DFT results

When triclinic RbHg2MnCl8 (P-1, triclinic) is calculated with r²SCAN+U+rVV10, the abs(m_spin) on Mn (SOC) is 3.74 μ_B. When monoclinic K3YbAt6 (C2, monoclinic) is calculated with r²SCAN+rVV10, the abs(m_spin) on Yb (SOC) is 0.42 μ_B and the total spin magnetization with SOC is 0.49 μB per formula unit. We ran r²SCAN on cubic NpAl2 (Fd-3m, cubic) and found that its abs(m_spin) on Np (SOC) is 3.65 μ_B. We ran r²SCAN+U on trigonal AcFePuO6 (P312, trigonal) and found that its abs(m_spin) on Fe (SOC) is 3.99 μ_B and its abs(m_spin) on Pu (SOC) is 1.83 μ_B. When cubic MnCr2Te4 (Fd-3m, cubic) is calculated with r²SCAN+rVV10, the abs(m_spin) on Mn (SOC) is 4.27 μ_B, the abs(m_spin) on Cr (SOC) is 3.28 μ_B and the total spin magnetization with SOC is 11.02 μB per formula unit. We ran r²SCAN+rVV10 on monoclinic Cs2Na2NpTe4 (C2/m, monoclinic) and found that its abs(m_spin) on Np (SOC) is 3.16 μ_B. We ran r²SCAN+rVV10 on orthorhombic Na2Pa2Te5 (Cmce, orthorhombic) and found that its abs(m_spin) on Pa (SOC) is 0.86 μ_B and its total spin magnetization with SOC is 1.86 μB per formula unit. When Np2BrF6 (C2/m) is calculated with r²SCAN, the abs(m_spin) on Np (SOC) is 2.90 μ_B and the total spin magnetization with SOC is 6.74 μB per formula unit. We ran r²SCAN on tetragonal Mg2ZrSn (P4/mmm, tetragonal) and found that its abs(m_spin) on Zr (SOC) is 0.37 μ_B. We ran r²SCAN+U on trigonal HgInUBr6 (P-31c, trigonal) and found that its abs(m_spin) on U (SOC) is 1.22 μ_B. When monoclinic NaCrNpO6 (C2/c, monoclinic) is calculated with r²SCAN, the abs(m_spin) on Cr (SOC) is 1.49 μ_B, the abs(m_spin) on Np (SOC) is 0.18 μ_B and the total spin magnetization with SOC is 1.95 μB per formula unit. We ran r²SCAN+rVV10 on monoclinic Na2PaU2Se6 (C2/m, monoclinic) and found that its abs(m_spin) on Pa (SOC) is 1.00 μ_B, its abs(m_spin) on U (SOC) is 2.44 μ_B and its total spin magnetization with SOC is 6.72 μB per formula unit. We ran r²SCAN+rVV10 on orthorhombic TlEu2Se3 (Immm, orthorhombic) and found that its abs(m_spin) on Eu (SOC) is 6.59 μ_B, its abs(m_spin) on Se (SOC) is 0.11 μ_B and its total spin magnetization with SOC is 12.97 μB per formula unit. We ran r²SCAN on TaCo (P63/mmc) and found that its abs(m_spin) on Co (SOC) is 0.34 μ_B and its total spin magnetization with SOC is 0.48 μB per formula unit. When hexagonal LaNpCl6 (P-6, hexagonal) is calculated with r²SCAN+U, the abs(m_spin) on Np (SOC) is 3.66 μ_B and the total spin magnetization with SOC is 3.88 μB per formula unit. We ran r²SCAN+rVV10 on La4Bi3 (I-43d) and found that its abs(m_spin) on La (SOC) is 0.27 μ_B and its total spin magnetization with SOC is 2.49 μB per formula unit. When triclinic OsBr5 (P-1, triclinic) is calculated with r²SCAN+rVV10, the abs(m_spin) on Os (SOC) is 1.34 μ_B. We ran r²SCAN on Gd2ReO5 (I4/m) and found that its abs(m_spin) on Gd (SOC) is 6.83 μ_B. When RaTc2P2 (I4/mmm) is calculated with r²SCAN, the abs(m_spin) on Tc (SOC) is 0.31 μ_B and the total spin magnetization with SOC is 0.73 μB per formula unit. When hexagonal Ta3CrB8 (P6/mmm, hexagonal) is calculated with r²SCAN, the abs(m_spin) on Cr (SOC) is 2.40 μ_B. When UTa2OS6Cl6 (P-1) is calculated with r²SCAN+rVV10, the abs(m_spin) on U (SOC) is 1.61 μ_B and the total spin magnetization with SOC is 1.90 μB per formula unit. When trigonal CsHgGa2I8 (P-3, trigonal) is calculated with r²SCAN+rVV10, the abs(m_spin) on Hg (SOC) is 0.32 μ_B. We ran r²SCAN on tetragonal V2CrNiIr2Al2 (P-4m2, tetragonal) and found that its abs(m_spin) on V (SOC) is 0.96 μ_B, its abs(m_spin) on Cr (SOC) is 1.56 μ_B, its abs(m_spin) on Ni (SOC) is 0.59 μ_B and its total spin magnetization with SOC is 0.99 μB per formula unit. We ran r²SCAN on trigonal Cs3Ag2HgF9 (P-3m1, trigonal) and found that its abs(m_spin) on Ag (SOC) is 0.39 μ_B.